Simulation summary

BaSrOTe (space group P4/nmm); HSE06; calculated Eg (direct) 2.45 eV; calculated band gap with SOC 2.22 eV; calculated min. direct gap (incl. SOC) 2.22 eV
Ba3MnSn2O9 (space group P-3m1); r²SCAN+U; conduction-band effective mass 0.59 m_e
SrAlF5 (space group C2/c); r²SCAN shifted to the HSE06 gap; E_onset (direct absorption, α = 1/μm) 9.67 eV; calculated absorption onset energy minus bandgap 0.37 eV; E_onset (direct absorption, α = 10/μm) 10.52 eV; direct absorption coefficient at 589 nm 0.00 per μm; ideal PCE at 0.5 μm absorber thickness (direct transitions only) 0.0 %
Sc4Ni2In5 (space group P2/m); r²SCAN; shortest Ni–Ni distance 2.56 Å; first-neighbor distance r(Sc–Ni) 2.61 Å; first-neighbor distance r(Ni–In) 2.77 Å; shortest In–In distance 2.97 Å
CaCePa2O8 (space group I-4m2); r²SCAN shifted to the HSE06 gap; long-wavelength refractive index 2.23; optical dielectric constant 4.98; refractive index n (λ = 589 nm) 2.31; Δn (long-wavelength limit) 0.000; Δn(589 nm) 0.003; Abbe's number 20
Sr3CeTh2As6 (space group C2/m); r²SCAN+rVV10; average Bader charge of Sr 1.43 e; average Bader charge of Ce 1.69 e; average Bader charge of Th 2.02 e; average Bader charge of As -1.67 e
Sc6Ge2PS3 (space group C2/m); r²SCAN; orbital-resolved DOS at EF for Sc 3d (eV⁻¹ per Sc atom) 0.31; orbital-resolved DOS at EF for Ge 4s (eV⁻¹ per Ge atom) 0.001; orbital-resolved DOS at EF for Ge 4p (eV⁻¹ per Ge atom) 0.14; orbital-resolved DOS at EF for P 3p (eV⁻¹ per P atom) 0.046; orbital-resolved DOS at EF for S 3p (eV⁻¹ per S atom) 0.042
Sr6PdP2N (space group P21/c); r²SCAN+rVV10; EFG tensor eigenvalue Vzz for P 2.03 ×10²¹ V/m²; ηQ(P) 0.92; EFG tensor eigenvalue Vzz for N 1.42 ×10²¹ V/m²; ηQ(N) 0.95; N quadrupolar coupling constant CQ (absolute value) 0.703 MHz; N NQR frequency ν_NQR (highest line) 0.695 MHz
LiAg3Br4 (space group I-42m); r²SCAN+rVV10; n-type DOS effective mass 0.30 m_e; effective density of states at the conduction band edge at 300 K 4.2e+18 cm^-3; energy distance from the lowest conduction band to the next 2.57 eV; mh* 1.6 m_e; hole DOS effective mass 3.5 m_e; Nv at 300 K 1.7e+20 cm^-3
Sr2Pb3O8 (space group C2/m); r²SCAN; effective mass of holes in the b direction 4.4 m_e; m* of holes at 19° from the a-axis 5.8 m_e; effective mass of holes at 19° to the ab-plane normal 13 m_e
MnSb3(PO4)6 (space group P1); r²SCAN+U; E_hull 0.0 meV per atom; density 3.71 g/cm3; E_form (SOC) -2.167 eV per atom
Cu3Se2Cl2 (space group P2/m); r²SCAN; volume magnetization μ0M 0.028 T; P(EF) -26 %
Mg2MnF6 (space group P-31m); r²SCAN+U; occupation n_3d per Mn atom 5.1; manganese 3d band centre (filled states only, valence band top at zero) -1.31 eV; occupation n_2p per F atom 5.8; fluorine 2p band centre (filled states only, valence band top at zero) -3.92 eV
Pd2Au5In4 (space group P2/m); r²SCAN; reflectivity for light of wavelength 450 nm 64 %; reflectivity for light of wavelength 550 nm 74 %; reflectivity for light of wavelength 633 nm 78 %; reflectivity for light of wavelength 650 nm 78 %
TlInZrCl6 (space group P-31c); r²SCAN+rVV10; average Bader volume per Tl atom 33.1 Å³; average Bader volume per In atom 32.0 Å³; average Bader volume per Zr atom 11.7 Å³; average Bader volume per Cl atom 33.3 Å³
ScInSn2Cl8 (space group P-1); r²SCAN+rVV10; average Bader charge of Sc 2.01 e; average Bader charge of In 0.84 e; average Bader charge of Sn 1.35 e; average Bader charge of Cl -0.69 e